formula	space group	case	method	remark	formation energy [eV]
LaAg5	F-43m	neutral antisite La on the Ag sublattice (16-fold site), 24-atom simulation cell, La-rich chemical potentials	HSE06	doubtful: it includes the strain energy of another functional's geometry	0.7
La3Y2LuO9	P3m1	neutral vacancy on the O sublattice (next to 4 La), 45-atom supercell, elemental reference states	HSE06	doubtful: it includes the strain energy of another functional's geometry	6.6
Ca2Ag4Al5	Fmmm	neutral Ca self-interstitial, 33-atom supercell, elemental reference states	r²SCAN+D3(BJ)-ATM	-	0.6
La2Ni3ZnSi4	P-4m2	neutral Si self-interstitial, 30-atom supercell, elemental reference states	BEEF-vdW	doubtful: it includes the strain energy of another functional's geometry	2.1
Y2PbTe4	P-1	neutral H interstitial, 35-atom supercell, elemental reference states	PBEsol	doubtful	1.0
InGaPAs	Pm	neutral vacancy on the Ga sublattice (site 2 of 3), 24-atom supercell, elemental reference states	SCAN	doubtful: it includes the strain energy of another functional's geometry	3.3
Ni2CuIn	I-4m2	neutral vacancy on the In sublattice, 32-atom supercell, elemental reference states	OFR2	doubtful: it includes the strain energy of another functional's geometry	2.4
Zr8C4O3	C2/m	neutral vacancy on the O sublattice (site 1 of 2), 30-atom supercell, elemental reference states	SevenNet-0 (machine-learned potential)	-	5.0
Mg3HfZr12	P4/mmm	neutral vacancy on the Zr sublattice (site 2 of 5), 32-atom supercell, elemental reference states	optB88-vdW	doubtful: it includes the strain energy of another functional's geometry	2.2
Mn2Fe3Ga3	Pmmm	neutral vacancy on the Fe sublattice (site 2 of 3), 32-atom supercell, elemental reference states	r2SCAN	-	1.3
CaY6Se8	Fm-3m	neutral vacancy on the Se sublattice (6-fold site), 60-atom supercell, elemental reference states	PBEsol	doubtful	3.8
La3SnSb2	Immm	neutral antisite Sn on the Sb sublattice, 30-atom supercell, elemental reference states	MACE-MPA-0 (machine-learned potential)	-	1.4
Ta2Pt9Ag	P4/mmm	neutral Pt vacancy (site 4 of 4), 24-atom cell, from the pure elements	SCAN+rVV10	doubtful: it includes the strain energy of another functional's geometry	1.9
double perovskite Ca2FeSbO6	-	neutral antisite Sb on the Fe sublattice, 40-atom supercell, elemental reference states	r²SCAN+rVV10	not the ground state; doubtful: it includes the strain energy of another functional's geometry	1.8
MgPbSSe	P2/m	neutral antisite Mg on the Pb sublattice (next to 2 S and 4 Se), 32-atom supercell, elemental reference states	HSE06	doubtful: it includes the strain energy of another functional's geometry	-1.6
Nb6WRh	I4/mmm	neutral vacancy on the Nb sublattice (8-fold site), 32-atom supercell, elemental reference states	BEEF-vdW	doubtful: it includes the strain energy of another functional's geometry	3.1